Computed values

At the ωB97M-V/SMD//B3LYP-D4 level, H2SO5-induced Si–C bond oxidation in aqueous medium for a cluster mimicking low-k SiOC:H (Si(OSiH3)(OH)2-CH3) (multi-step oxidation pathway, 3 extra explicit waters, 1 mol L⁻¹ pre-associated etchant) (remark: this method missed its lab check; probably too high, as this functional overestimates saddles with a long O-O bond) shows a gas-phase electronic contribution to the activation free energy at 25 °C of 84.7 kJ/mol, a contribution of implicit solvation to the free energy of activation at 25 °C of 21.7 kJ/mol, a zero-point correction to the Gibbs free energy barrier at 25 °C of -2.4 kJ/mol, a thermal enthalpy term ΔH‡_therm of the Gibbs energy of activation at 25 °C of -0.2 kJ/mol and an activation entropy term −TΔS‡ at 25 °C of 53.1 kJ/mol.

According to rev-vdW-DF2, NH2 adsorbed on Mo(110) precovered with 6.2 I per nm² (1.12 nm² cell) (remark: this method missed its lab check on clean surfaces) has an energy of formation from NH3(g) and H2(g) of -0.85 eV and a ΔΔE_ads vs. clean surface (positive = weaker binding) of 0.39 eV.

According to ωB97M-V/C-PCM//B3LYP-D4, hydrolysis of the Ge–Si bond in the SiGe cluster model GeH2(SiH3)-SiH3 by H2O in aqueous solution (2 additional explicit water molecules, pure water, direct pathway without an adduct) (remark: this method missed its lab check) has a free energy of the pre-reaction complex with respect to the isolated reactants at 25 °C of 36.1 kJ/mol, a Gibbs free energy of the transition state (Ge–O formation, Ge–Si cleavage and H transfer) relative to the separated reactants at 25 °C of 216.2 kJ/mol and a Gibbs free energy of the product complex relative to the separated reactants at 25 °C of 36.6 kJ/mol.

At the HSE06 (relaxed in HSE06) level, an O vacancy holding one H in amorphous Sn-Zn oxide (Sn:Zn = 1:1) (mean over sites, Fermi level at the conduction band minimum, against ½O2 and ½H2) (remark: a learned potential made the glass; not checked against measurements; some of its traps are shallow in r2SCAN, and may ionise in a larger cell) shows a formation energy in charge state -1 of 3.99 eV.

At the r2SCAN level, C_O-H_i in ordered Hf0.5Zr0.5O2 (space group Pc) (on the O sublattice with 1 Hf and 2 Zr neighbours, average bond length 2.11 Å, total magnetization 0 μB for q = +1 and 1 μB for q = 0) (remark: a lower electronic state was found; one charge is never the lowest (negative U); from an extrapolated curve; such values missed their lab check) shows a Franck–Condon relaxation energy in charge state 0 after a vertical transition from charge state +1 of 3.09 eV.

According to r2SCAN on r2SCAN+rVV10 geometries, an O atom (bonded to 3 Si of the surface) of adsorbed atomic O on clean (11-20) surface of the 4H polytype of SiC (coverage = 0.93/nm2) (remark: a bond of the surface opens) has a ground-state partial charge on O from Bader analysis of -1.68 e, a Bader charge on core-ionised O, counting the hole's positive charge of -1.01 e and a Bader electron gain ΔN of the adsorbate in response to core ionization (overestimates the transferred charge) of 0.33.

According to r2SCAN+rVV10 on r2SCAN geometries, an extra Ti atom in organosilicate glass (SiCOH) with two methyl groups to three Si (mean over cells' lowest sites) (remark: not checked against measurements; the glass is a bond-switching model) has a transition level ε(2+/1+) measured from the VBM of 2.63 eV and a transition level ε(1+/0) measured from the VBM of 3.91 eV.

According to RPBE, CuAl2 (space group I4/mcm) (C16 structure, in tension along [001], other stresses relaxed) (remark: not checked against measurements; the functionals may not fail in the same way) has an engineering tensile strain at peak stress of 11.2 %.

According to PBEsol on HSE06 geometries, La_Al-Y_Al in α-Al2O3 (charge +1, spin 1/2, about C1 symmetry, nucleus: Al with 6 O at 1.79 to 2.01 Å, 1.97 Å from the atom with the most spin) has a ²⁷Al nuclear quadrupole coupling constant (NQCC) of 4.27 MHz and a Voronoi spin population of the atom of -0.005 electrons.

According to ωB97M-V/C-PCM//B3LYP-D4, aqueous-phase Ge–F scission of Ge(OH)3-F by the HF2⁻ ion (3 additional explicit H₂O, etchant at 1 mol L⁻¹, associative reaction path) (remark: this method missed its lab check; the change with temperature is unreliable) has a log10(k_Eyring/s⁻¹) per bond at 80 °C with 1 mol/L etchant of 9.3.

According to HSE06, an Er dopant on a Pb site in TiZrPb2O6 (space group R3m) (Wyckoff 3a site, 9-fold coordinated by O, mean neighbour distance 2.77 Å) (remark: this method missed its lab check on levels) has a zero-phonon line (ZPL) for hole capture at q = 0 of 3.15 eV, a relaxation energy for hole capture in charge state 0 of 0.91 eV, an average phonon energy for hole capture in charge state 0 of 79 meV, a classical barrier ΔEb for non-radiative hole capture in the 0 charge state of 1.39 eV, a PL peak position for radiative hole capture by the 0 charge state of 2.24 eV and an emission FWHM at room temperature for hole capture in charge state 0 of 0.66 eV.

According to HSE06 ΔSCF on r2SCAN+rVV10 geometries, a Zn atom (in C2H5Zn; bonded to C, and to 3 O of the surface) of the adsorbed product of the step O-H* + ZnEt2 → O-ZnEt* + C2H6 on hydroxylated m-HfO2(-111) with 2.3 terminal OH, 2.3 bridging OH and 2.3 H2O per nm² (coverage = 0.76/nm2) (remark: its lab check passed, but had no case like this; its calibration, in a metal, may not carry over; the product may have lower forms) has a Zn 2p3/2 core-level binding energy (CLBE, from the surface's pre-adsorption vacuum level, aligned to one measured peak) of 1026.26 eV.